Simulation summary

Within DD-PBE0 on HSE06 geometries, the vacancy-vacancy pair (V_Zn–V_Zn) in indium gallium zinc oxide (P2/m, #10) (Ga and Zn ordered in rows, charge -1, spin 1/2, about C1 symmetry, nucleus: In with 6 O at 2.08 to 2.27 Å, 2.27 Å from the atom with the most spin) (remark: the isotropic part lacks core polarization) is found to have an isotropic hyperfine coupling constant a_iso for ¹¹⁵In of -46.2 MHz and a ¹¹⁵In dipolar hyperfine coupling T (A∥ = A_iso + 2T) of 2.30 MHz.
Sulfur incorporated on the oxygen sublattice (S_O) in bixbyite indium sesquioxide (Ia-3, #206) (charge +1, spin 1/2, about C1 symmetry, nucleus: In with 6 O at 2.12 to 2.25 Å, 3.57 Å from the atom with the most spin) was studied in HSE06 hybrid DFT (remark: this charge is never the stable one; the isotropic part lacks core polarization), where its isotropic hyperfine coupling constant a_iso for ¹¹⁵In equals -52.3 MHz and its ¹¹⁵In dipolar hyperfine coupling T (A∥ = A_iso + 2T) equals -1.38 MHz.
An indium vacancy (V_In) in ZB indium(III) phosphide (charge -2, spin 1/2, about C3v symmetry, nucleus: In with 4 P at 2.56 Å, 6.36 Å from the atom with the most spin, mean of 3 alike) was studied in PBEsol on HSE06 geometries (remark: the isotropic part lacks core polarization), where its isotropic hyperfine coupling constant a_iso for ¹¹⁵In equals 6.42 MHz and its ¹¹⁵In dipolar hyperfine coupling T (A∥ = A_iso + 2T) equals 3.36 MHz.
Within DD-PBE0 on HSE06 geometries, the vacancy-indium pair (V_Zn–In_Zn) in zincite (zinc(II) oxide) (charge 0, spin 1/2, about C1 symmetry, nucleus: In with 4 O at 1.98 to 2.16 Å, part of the defect, 4.56 Å from the atom with the most spin) (remark: the isotropic part lacks core polarization) is found to have an isotropic hyperfine coupling constant a_iso for ¹¹⁵In of -3.73 MHz and a ¹¹⁵In dipolar hyperfine coupling T (A∥ = A_iso + 2T) of 0.13 MHz.
The tin-indium pair (Sn_Si–In_Si) in c-elemental silicon (charge 0, spin 1/2, about C3v symmetry, nucleus: In with 3 Si at 2.51 Å and 1 Sn at 2.80 Å, part of the defect, 2.8 Å from the atom with the most spin) was studied in PBEsol on HSE06 geometries (remark: the isotropic part lacks core polarization), where its isotropic hyperfine coupling constant a_iso for ¹¹⁵In equals 4.36 MHz and its ¹¹⁵In dipolar hyperfine coupling T (A∥ = A_iso + 2T) equals 56.2 MHz.
Indium incorporated on the aluminum sublattice (In_Al) in sapphire (aluminium oxide) (charge -1, spin 1/2, about C3 symmetry, nucleus: In with 6 O at 2.10 to 2.34 Å, part of the defect and with the most spin) was studied in HSE06 hybrid DFT (remark: this charge is never the stable one; the isotropic part lacks core polarization), where its isotropic hyperfine coupling constant a_iso for ¹¹⁵In equals 11089 MHz and its ¹¹⁵In dipolar hyperfine coupling T (A∥ = A_iso + 2T) equals 30.9 MHz.